DFT results

| Compound | Symmetry | Theory | Remark | Result |
|---|---|---|---|---|
| Cd2Mg3ZnO6 | #8 | MACE-MPA-0 (machine-learned potential) | - | Voigt–Reuss–Hill shear modulus 31.66 GPa; Young's modulus (Voigt–Reuss–Hill average) 85.90 GPa; ω_max(Γ) of the simulation cell 558.7 1/cm; energy relative to the composition-weighted average of CdZn2O3 and CdMg2O3 in their P21 forms -6.318 meV/atom; polycrystalline Poisson's ratio ν (Hill average) 0.357; polycrystalline longitudinal sound velocity 5.503 km s⁻¹ |
| ordered LaZnAl0.75In0.25 | #6 | MACE-MPA-0 (machine-learned potential) | - | Voigt–Reuss–Hill shear modulus 30.37 GPa; Young's modulus (Voigt–Reuss–Hill average) 76.95 GPa; ω_max(Γ) of the simulation cell 280.4 1/cm; energy relative to the composition-weighted average of LaZnAl and LaZnIn in their C2/m forms 1.853 meV/atom; polycrystalline Poisson's ratio ν (Hill average) 0.267; polycrystalline longitudinal sound velocity 4.048 km s⁻¹ |
| Pd2Au2Cu | #12 | PET-OMat-S (machine-learned potential) | - | Voigt–Reuss–Hill shear modulus 34.06 GPa; Young's modulus (Voigt–Reuss–Hill average) 94.80 GPa; polycrystalline Poisson's ratio ν (Hill average) 0.392 |
| In2MnZr2S6 | #12 | DFT-PBEsol | not the ground state | Voigt–Reuss–Hill shear modulus 25.63 GPa; Young's modulus (Voigt–Reuss–Hill average) 62.38 GPa; highest spin magnetic moment among all atomic sites 4.113 μ_B; polycrystalline Poisson's ratio ν (Hill average) 0.217; polycrystalline longitudinal sound velocity 4.005 km s⁻¹; polycrystalline transverse sound velocity 2.408 km s⁻¹ |
| K2IrBr6 | Fm-3m | MACE-MPA-0 (machine-learned potential) | - | Voigt–Reuss–Hill shear modulus 3.71 GPa; Young's modulus (Voigt–Reuss–Hill average) 9.99 GPa; elastic constant C11 13.18 GPa; elastic constant C12 9.76 GPa; elastic constant C44 6.19 GPa; polycrystalline Poisson's ratio ν (Hill average) 0.347 |
| CaLa2Te3 | P-3m1 | PET-OMAD-S (machine-learned potential) | - | Voigt–Reuss–Hill shear modulus 16.33 GPa; Young's modulus (Voigt–Reuss–Hill average) 43.99 GPa; elastic constant C11 66.77 GPa; elastic constant C12 28.87 GPa; elastic constant C13 46.09 GPa; elastic constant C33 59.59 GPa |
| V6IrAu | #200 | PET-OMat-S (machine-learned potential) | - | Voigt–Reuss–Hill shear modulus 91.43 GPa; Young's modulus (Voigt–Reuss–Hill average) 238.7 GPa; elastic constant C11 379.3 GPa; elastic constant C12 117.3 GPa; elastic constant C44 71.63 GPa; polycrystalline Poisson's ratio ν (Hill average) 0.305 |
| ordered CaMg0.25Zn0.75 | #139 | MACE-MPA-0 (machine-learned potential) | - | Voigt–Reuss–Hill shear modulus 18.09 GPa; Young's modulus (Voigt–Reuss–Hill average) 44.47 GPa; elastic constant C11 43.26 GPa; elastic constant C12 20.25 GPa; elastic constant C13 18.21 GPa; elastic constant C33 46.18 GPa |
| Hf2Sn2S5Se3 | Pm | rVV10 | - | Voigt–Reuss–Hill shear modulus 19.10 GPa; Young's modulus (Voigt–Reuss–Hill average) 48.51 GPa; polycrystalline Poisson's ratio ν (Hill average) 0.270 |
| PdAu2Sn3 | #167 | SevenNet-l3i5 (machine-learned potential) | - | Voigt–Reuss–Hill shear modulus 17.21 GPa; Young's modulus (Voigt–Reuss–Hill average) 47.99 GPa; elastic constant C11 95.98 GPa; elastic constant C12 68.94 GPa; elastic constant C13 61.95 GPa; elastic constant C33 105.9 GPa |
| PtPd8Zn2 | #12 | SevenNet-0 (machine-learned potential) | - | Voigt–Reuss–Hill shear modulus 33.85 GPa; Young's modulus (Voigt–Reuss–Hill average) 95.00 GPa; polycrystalline Poisson's ratio ν (Hill average) 0.403; polycrystalline longitudinal sound velocity 4.225 km s⁻¹; polycrystalline transverse sound velocity 1.701 km s⁻¹; Debye temperature from elastic constants 231.6 K |
| MnFe3Co | Cmmm | PET-OMat-S (machine-learned potential) | - | Voigt–Reuss–Hill shear modulus 84.92 GPa; Young's modulus (Voigt–Reuss–Hill average) 217.5 GPa; polycrystalline Poisson's ratio ν (Hill average) 0.281; polycrystalline longitudinal sound velocity 5.818 km s⁻¹; polycrystalline transverse sound velocity 3.214 km s⁻¹; Debye temperature from elastic constants 474.1 K |
| NaBaSrO6I | #216 | WC | - | Voigt–Reuss–Hill shear modulus 53.91 GPa; Young's modulus (Voigt–Reuss–Hill average) 134.3 GPa; ω_max(Γ) of the simulation cell 704.9 1/cm; polycrystalline Poisson's ratio ν (Hill average) 0.245; polycrystalline longitudinal sound velocity 5.368 km s⁻¹; polycrystalline transverse sound velocity 3.118 km s⁻¹ |
| Cs2LiSb | #63 | PET-MAD-S 1.6+D3(BJ) (machine-learned potential) | - | Voigt–Reuss–Hill shear modulus 7.26 GPa; Young's modulus (Voigt–Reuss–Hill average) 18.44 GPa; polycrystalline Poisson's ratio ν (Hill average) 0.269; polycrystalline longitudinal sound velocity 2.434 km s⁻¹; polycrystalline transverse sound velocity 1.368 km s⁻¹; Debye temperature from elastic constants 130.2 K |
| PdPtAg2O4 | #10 | DFT (r2SCAN) | - | Voigt–Reuss–Hill shear modulus 36.32 GPa; Young's modulus (Voigt–Reuss–Hill average) 100.2 GPa; energy relative to the composition-weighted average of PdAgO2 and PtAgO2 in their P2/m forms 16.50 meV/atom; polycrystalline Poisson's ratio ν (Hill average) 0.380; polycrystalline longitudinal sound velocity 4.562 km s⁻¹; polycrystalline transverse sound velocity 2.009 km s⁻¹ |
| W6Mo | #139 | SevenNet-l3i5 (machine-learned potential) | - | Voigt–Reuss–Hill shear modulus 84.93 GPa; Young's modulus (Voigt–Reuss–Hill average) 233.7 GPa; elastic constant C11 437.6 GPa; elastic constant C12 251.8 GPa; elastic constant C13 252.4 GPa; elastic constant C33 437.4 GPa |
| ordered CsTiTe0.5Se1.5 | #1 | SevenNet-0 (machine-learned potential) | - | Voigt–Reuss–Hill shear modulus 4.89 GPa; Young's modulus (Voigt–Reuss–Hill average) 12.94 GPa; ω_max(Γ) of the simulation cell 311.5 1/cm; energy relative to the composition-weighted average of CsTiTe2 and CsTiSe2 in their C2/c forms 3.557 meV/atom; polycrystalline Poisson's ratio ν (Hill average) 0.323; polycrystalline longitudinal sound velocity 2.199 km s⁻¹ |
| Hf5Te4Se4 | #12 | MACE-MPA-0 (machine-learned potential) | - | Voigt–Reuss–Hill shear modulus 29.58 GPa; Young's modulus (Voigt–Reuss–Hill average) 74.22 GPa; ω_max(Γ) of the simulation cell 179.1 1/cm; energy relative to the composition-weighted average of Hf5Te8 and Hf5Se8 in their C2/m forms 18.15 meV/atom; polycrystalline Poisson's ratio ν (Hill average) 0.255; polycrystalline longitudinal sound velocity 3.275 km s⁻¹ |
| FePt8 | #139 | MEAM (force field) | - | Voigt–Reuss–Hill shear modulus 69.47 GPa; Young's modulus (Voigt–Reuss–Hill average) 192.4 GPa; elastic constant C11 382.1 GPa; elastic constant C12 206.8 GPa; elastic constant C13 244.2 GPa; elastic constant C33 341.2 GPa |
| Ba2AuO2Cl | #166 | DFT-PBEsol | - | Voigt–Reuss–Hill shear modulus 14.15 GPa; Young's modulus (Voigt–Reuss–Hill average) 38.58 GPa; elastic constant C11 73.91 GPa; elastic constant C12 43.00 GPa; elastic constant C13 32.36 GPa; elastic constant C33 63.57 GPa |
| Y2NiZn | P4/mmm | SevenNet-0 (machine-learned potential) | - | Voigt–Reuss–Hill shear modulus 18.74 GPa; Young's modulus (Voigt–Reuss–Hill average) 51.24 GPa; elastic constant C11 107.5 GPa; elastic constant C12 60.40 GPa; elastic constant C13 44.73 GPa; elastic constant C33 78.61 GPa |
| Ti2WNi | #123 | MACE-MPA-0 (machine-learned potential) | - | Voigt–Reuss–Hill shear modulus 48.86 GPa; Young's modulus (Voigt–Reuss–Hill average) 132.4 GPa; elastic constant C11 221.4 GPa; elastic constant C12 129.8 GPa; elastic constant C13 109.2 GPa; elastic constant C33 232.6 GPa |
| ZrFePd4 | #216 | PET-OMat-S (machine-learned potential) | - | Voigt–Reuss–Hill shear modulus 50.69 GPa; Young's modulus (Voigt–Reuss–Hill average) 136.4 GPa; elastic constant C11 196.2 GPa; elastic constant C12 122.1 GPa; elastic constant C44 62.50 GPa; ω_max(Γ) of the simulation cell 330.3 1/cm |
| CoPtCu | #107 | PET-OMat-S (machine-learned potential) | - | Voigt–Reuss–Hill shear modulus 82.55 GPa; Young's modulus (Voigt–Reuss–Hill average) 214.9 GPa; elastic constant C11 321.8 GPa; elastic constant C12 94.68 GPa; elastic constant C13 147.3 GPa; elastic constant C33 213.2 GPa |
| Cu3GaAl2Se6 | #5 | PET-OMAD-S (machine-learned potential) | - | Voigt–Reuss–Hill shear modulus 26.88 GPa; Young's modulus (Voigt–Reuss–Hill average) 71.37 GPa; polycrystalline Poisson's ratio ν (Hill average) 0.328 |
| KHgTlTe | #216 | PET-MAD-S 1.6 (machine-learned potential) | - | Voigt–Reuss–Hill shear modulus 2.02 GPa; Young's modulus (Voigt–Reuss–Hill average) 5.87 GPa; elastic constant C11 28.02 GPa; elastic constant C12 15.47 GPa; elastic constant C44 0.72 GPa; polycrystalline Poisson's ratio ν (Hill average) 0.450 |
| PtTeSeS3 | #2 | rVV10 | - | Voigt–Reuss–Hill shear modulus 16.28 GPa; Young's modulus (Voigt–Reuss–Hill average) 42.77 GPa; ω_max(Γ) of the simulation cell 280.5 1/cm; energy relative to the composition-weighted average of PtTeSe4 and PtTeS4 in their C2/m forms -1.833 meV/atom; polycrystalline Poisson's ratio ν (Hill average) 0.314 |
| ordered Cd0.25Mg0.125Zn0.625Te | #8 | PET-OMat-S (machine-learned potential) | - | Voigt–Reuss–Hill shear modulus 17.79 GPa; Young's modulus (Voigt–Reuss–Hill average) 46.31 GPa; ω_max(Γ) of the simulation cell 246.1 1/cm; energy relative to the composition-weighted average of CdZn3Te4 and CdMg3Te4 in their Pmm2 forms 3.188 meV/atom; polycrystalline Poisson's ratio ν (Hill average) 0.302; polycrystalline longitudinal sound velocity 3.465 km s⁻¹ |
| Cm3CdO4 | #221 | hybrid DFT (HSE06) | not the ground state | Voigt–Reuss–Hill shear modulus 43.45 GPa; Young's modulus (Voigt–Reuss–Hill average) 116.7 GPa; highest spin magnetic moment among all atomic sites 6.597 μ_B; mixing energy relative to CmO and CdO in the Fm-3m structure -14.29 meV/atom; polycrystalline Poisson's ratio ν (Hill average) 0.343; polycrystalline longitudinal sound velocity 3.844 km s⁻¹ |
| TaTi3Co12 | #71 | EAM (force field) | - | Voigt–Reuss–Hill shear modulus 56.13 GPa; Young's modulus (Voigt–Reuss–Hill average) 151.3 GPa; ω_max(Γ) of the simulation cell 338.4 1/cm; energy relative to the composition-weighted average of TiCo3 and TaCo3 in their I4/mmm forms -4.331 meV/atom; polycrystalline Poisson's ratio ν (Hill average) 0.348; polycrystalline longitudinal sound velocity 5.316 km s⁻¹ |
| AgInSe2O8 | #12 | MACE-MPA-0 (machine-learned potential) | - | Voigt–Reuss–Hill shear modulus 15.60 GPa; Young's modulus (Voigt–Reuss–Hill average) 40.84 GPa; polycrystalline Poisson's ratio ν (Hill average) 0.309; polycrystalline longitudinal sound velocity 3.605 km s⁻¹; polycrystalline transverse sound velocity 1.896 km s⁻¹; Debye temperature from elastic constants 249.4 K |
| BeZn7Te8 | Amm2 | MACE-MPA-0 (machine-learned potential) | - | Voigt–Reuss–Hill shear modulus 21.62 GPa; Young's modulus (Voigt–Reuss–Hill average) 56.46 GPa; polycrystalline Poisson's ratio ν (Hill average) 0.306 |